RPBE gives in-plane diffusion of Ta in the Σ = 7 (321)[$\bar{1}$11] symmetric tilt grain boundary of Rh (fcc) (remark: the same calculation in r2SCAN missed its lab check) a substitutional tantalum energy relative to the most stable tantalum state there of 0.00 eV and a relative energy of the substitutional Ta–vacancy pair on Rh sites, referenced to the most stable Ta state there of 0.89 eV.
harmonic transition-state theory on RPBE//rev-vdW-DF2 gives the decomposition of adsorbed Ni(cyclo[CCHCHCHCH])(NO) to adsorbed Ni(NO) and adsorbed cyclo[CCHCHCHCH] on the aluminum-terminated (10$\bar{1}$1) surface of Ni$_{2}$Al$_{3}$ (remark: a ligand is bound by another atom than usual; the surface itself rearranges; a lower path, on which other bonds change too, may exist; a lower minimum than the products' lies just after the saddle; DFT didn't follow the whole path) a log10(k$_{rev}$/s⁻¹) at 300 °C, per site at unit coverages of -4.5.
HSE predicts that a substitutional vanadium impurity at the tin site in cassiterite (SnO$_{2}$) (μ$_{tot}$(q = +2) = 1 μB, μ$_{tot}$(q = +1) = 0 μB) (remark: such values missed their lab check) has an energy of the effective phonon mode at charge +2, 1D configuration coordinate for the +2/+1 transition of 26 meV, a Franck–Condon relaxation energy in charge state +1 after a vertical transition from charge state +2 of 1.27 eV, a Huang-Rhys parameter for charge state +1, from the relaxed geometry of charge state +2 of 41, an energy of the effective phonon mode at charge +1, 1D configuration coordinate for the +2/+1 transition of 26 meV and a FWHM at 0 K of the luminescence from electron capture by a centre of charge +2 of 0.49 eV.
rev-vdW-DF2 gives the reaction Ru(dmpd)2* → Ru(CH3C(CH)CHC(CH2)CH3)(dmpd)* + H* on Ru(0001) precovered with 0.6 dmpd per nm² (1.59 nm² cell, dmpd: 2,4-dimethylpentadienyl) (remark: this method missed its lab check on clean surfaces' barriers) an intrinsic activation energy of the surface step, from the adsorbed reactant of 0.20 eV and a change in apparent activation energy relative to the clean surface, both measured from the gas phase of 0.19 eV.
ωB97X-D3(BJ) predicts that the gas-phase protolysis TaH3Cp2 + HCOOH → TaH2(HCOO)Cp2 + H2 has a distance between the newly bonded Ta and O atoms in the first product of 2.16 Å, a Ta–O Mayer bond order in the first product (new bond) of 0.72, a partial atomic charge (Hirshfeld) on Ta in product 1 of 0.40 e, an interatomic distance for the second product's new H-H bond of 0.76 Å and a Mayer bond order of the new H-H bond in the second product of 1.00.
r²SCAN gives an In atom (bonded to 6 O; to 7 O without the defect; 2.91 Å from the defect) at interstitial H (charge +1; as a hydroxyl; nearest metals Zn at 2.5 Å, In at 2.6 Å, In at 2.7 Å, In at 2.9 Å and In at 3.1 Å) in amorphous In-Zn-O with In:Zn = 5:1 (remark: such values missed their lab check, which had only other elements; a learned potential made the glass; the sign means little, as η is near 1) a QCC C_Q for In-115 of -244 MHz and an asymmetry parameter of the nuclear quadrupole interaction of 0.96.
r²SCAN gives the O$_\text{i}$–Al$_\text{Y}$ pair in cubic Y$_{2}$O$_{3}$ (space group Ia$\bar{3}$) (ground-state structure at each charge state q) (remark: not checked against measurements) a lowest eigenvalue of the elastic dipole tensor in charge state 0 (positive for lattice expansion) of -9.2 eV, a median of the three elastic dipole tensor eigenvalues for the defect with charge 0 (positive when the crystal tends to expand) of -7.6 eV and a maximum eigenvalue of the elastic dipole tensor P$_{ij}$ for q = 0 (positive = expansive) of -3.6 eV.
rev-vdW-DF2 predicts that the band of the symmetric N-C stretch of CH3 bonded to N (mixed with the torsion of OH bonded to Si; the lower in wavenumber of 2 such; one mode per cell) at the reacting site after the step O-SiMe3* + SiH(NMe2)3 → O-SiH(NMe2)2* + SiMe3(NMe2) (earlier: SiMe3(NMe2) binds at O-H and loses NMe2 as HNMe2) on α-cristobalite SiO$_{2}$(101) slab bearing 4.9 single silanols (≡Si-OH) per square nanometer of surface (simulation cell of 1.6 nm²) (remark: not checked against measurements; the product may have lower forms) has an I$_{IR}$ per cell (E ⊥ surface) of 11 km/mol.
DD-r2SCAN gives As on Si's site next to Zn on Si's site in diamond cubic Si (space group Fd-3m) (net spin 1 μB at charge 0 and 0 μB at charge -1) a total mass-weighted distortion ΔQ (0/-1) of 1.26 amu^½ Å and a maximum atomic displacement between charge states 0 and -1 of 0.07 Å.
ωB97M-V/SMD//B3LYP-D4 predicts that OH⁻ attack on a SiH$_{2}$(GeH$_{3}$)-GeH$_{3}$ cluster representing SiGe with Si–Ge bond rupture in aqueous medium (6 additional explicit water molecules, 1 M etchant, associative mechanism) (remark: this method missed its lab check) has an E$_{el}$(product complex) − E$_{el}$(separated reactants) of -107.5 kJ mol⁻¹.
ωB97X-D3(BJ) gives the product complex of the gas-phase ligand exchange Pt(CH3)2F4 + Al(CH3)3 → Pt(CH3)3F3 + Al(CH3)2F (singlet) a r(Pt–F) of the scissile bond of 2.19 Å, a Pt-F Mayer bond order (bond broken by the reaction) of 0.18, a r(Al–C) of the scissile bond of 4.34 Å, an Al-C Mayer bond order (bond broken by the reaction) of 0.00, a platinum–carbon distance for the bond that the reaction forms of 2.07 Å and a bond order (Mayer) of the Pt–C bond formed on going from reactants to products of 0.87.
r²SCAN predicts that a pair of substitutional copper (replacing cobalt) and interstitial carbon atoms in Co (space group Fm$\bar{3}$m) (108-site supercell, pair separation 1.93 Å, 4 common host neighbors, C coordinated by 5 Co) has a shortest carbon-cobalt distance of 1.83 Å.
binary-encounter-Bethe (BEB) theory on G0W0 levels//ωB97X-D3(BJ) gives gaseous GeH3(OMe) (name: methoxygermane) (remark: not checked against measurements) an electron impact energy at maximum σ$_{ion}$ of 72 eV.
r2SCAN ΔSCF on r2SCAN+rVV10 geometries predicts that an F atom (in ClF, which has no bond to the surface; bonded to Cl) of reacted ClF3 (split into ClF2 (on Ti) and F (on Ti)) on NH/TiN(111) (1 ML, bulk-continuation N sites) (1.08 nm⁻² coverage) (remark: its lab check passed, but had no case like this; an idealized termination; other products may be lower; a charge-transfer final state, so the main line may lie higher) has an E$_{B}$(F 1s) (E$_{F}$ = 0, calibrated to one experimental line) of 683.90 eV.
r2SCAN on HSE06 geometries gives the point defect W$_\text{Si}$ in 3C-SiC (space group F$\bar{4}$3m) (3C polytype, charge +1, spin 1/2, about D2d symmetry, nucleus: C with 4 Si at 1.87 to 1.89 Å, 4.77 Å from the atom with the most spin, mean of 8 alike) a spin-up minus spin-down electron count in the atom's Voronoi cell of 0.004 electrons.
r2SCAN+rVV10 predicts that the band of the symmetric Ru-O stretch of O bonded to three Cu and Ru (mixed with the antisymmetric Cu-O stretch of O bonded to three Cu and Ru; one mode per cell) at the reacting site after the step RuO4 → RuO3* + O* on adsorbate-free Cu(111) (simulation cell of 0.9 nm²) (remark: such values missed their lab check in r2SCAN+rVV10; the product may have lower forms) has an ω$_{harm}$ of 569 1/cm.
r²SCAN gives cubic SrTiO3 (Pm-3m) with Nb on 3.7% of the Ti sites (6.2×10²⁰ cm⁻³) (periodic array of neutral dopants, at the undoped r2SCAN lattice) (remark: not checked against measurements; forms that distort the whole host were lower) a mean lattice strain Δa/a on cell relaxation of 0.132 %, a linear lattice strain per unit dopant concentration of 2.12 Å3 and a calculated band gap change due to dopant-induced lattice strain alone of -0.009 eV.
r²SCAN gives an O atom (of a hydroxyl; neighbours Ga at 2.12 Å (which has 5 O), In at 2.19 Å (6 O), In at 2.29 Å (6 O); H at 0.986 Å; 0.99 Å from the defect) at interstitial H (charge +1; as a hydroxyl; nearest metals Ga at 2.7 Å, Ga at 2.7 Å, In at 2.8 Å, In at 2.8 Å and In at 3.0 Å) in amorphous mixed oxide of indium, gallium and zinc in the atomic proportions 4:1:1 (remark: such values missed their lab check; a learned potential made the glass) a ¹⁷O quadrupolar coupling constant C_Q of -4.99 MHz and an asymmetry parameter of the nuclear quadrupole interaction of 0.28.
r2SCAN on HSE06 geometries predicts that Hf on Ga's site next to Li on Ga's site in beta-Ga2O3 (space group C2/m) (charge +1, spin 1, on the Ga site with 4 O at a mean 1.84 Å and the Ga site with 6 O at a mean 2.00 Å, about C1 symmetry, nucleus: O with 2 Ga at 1.89 to 2.01 Å and 1 Li at 1.93 Å, 2.99 Å from the atom with the most spin) has a ¹⁷O quadrupole coupling constant of -11.1 MHz and a spin-up minus spin-down electron count in the atom's Voronoi cell of 0.762 electrons.
DD-PBE0 on HSE06 geometries predicts that the point defect Hf$_\text{Ge}$ in α-quartz GeO$_{2}$ (space group P3$_{1}$21) (charge +1, spin 1/2, about C1 symmetry, nucleus: O with 2 Ge at 1.71 to 1.75 Å, 2.83 Å from the atom with the most spin) has an isotropic ¹⁷O hyperfine constant A$_{iso}$ of 1.29 MHz, an electron–nuclear dipolar coupling constant T for ¹⁷O (A∥ = A$_{iso}$ + 2T) of -5.04 MHz, a ¹⁷O quadrupole coupling constant of -8.07 MHz and a spin-up minus spin-down electron count in the atom's Voronoi cell of 0.025 electrons.
r2SCAN+rVV10 gives Ca-doped monoclinic ZrO$_{2}$ (P21/c) with Ca on 6.25% of cation sites and charge-compensating vacancies on 3.12% of O sites (epitaxial constraint: polar phase (001), biaxial strain 0%, orientation of lowest energy for this phase, 1 SQS, Zr$_{30}$Ca$_{2}$O$_{62}$) a cell volume normalized per cation site of 35.16 Å3 and a σ$_{in}$-plane, mean (+ tensile, − compressive) of -1.9 GPa.
HSE06 ΔSCF on r2SCAN+rVV10 geometries predicts that a surface Hf atom (bonded to 6 O, and to O of the adsorbate; 1.1 Å below the adsorbate-free surface's top heavy atom) beside reacted HCOOH (split into CHO2 (on Hf) and H (on O)) on hydroxylated monoclinic HfO$_{2}$ (001) facet with 7.6 μ-OH groups per nm² (0.95 nm⁻² coverage) (remark: its lab check passed, but had no case like this; other products may be lower; less sure for a transition metal in a compound) has a binding energy offset of the hafnium 4f7/2 photoemission peak from the substrate's own peak of 0.45 eV.
RPBE on r2SCAN geometries predicts that the recoil ejection of AlF from the surface of (111)-oriented aluminum with 7.3 × 10¹⁴ fluorine atoms/cm² added to its bare surface (kick along the outward normal to the group AlF as a whole with ligands that it shared with its neighbours, which has 7 Al-Al and 1 F-Al bonds to the surface and whose Al lies 4.69 Å below the highest atom, 0.83 nm² cell at 0 K) (remark: the same calculation in r2SCAN missed its lab check on differences between elements' cohesive energies) has a rigid separation energy of neutral AlF from the surface (no atoms relaxed) of 3.09 eV.
RPBE//rev-vdW-DF2 gives the reaction SiHCl3* → SiHCl2* + Cl* on Si-terminated C54-TiSi2(111) precovered with 8.8 CH3 per nm² (1.36 nm² cell) (remark: the surface itself rearranges; the layer rearranges into a higher form than its reference, and a lower one may exist; may include a further rebuilding of the surface; a lower path may have been missed) a transition-state energy referenced to the vapour-phase reactant of 3.31 eV.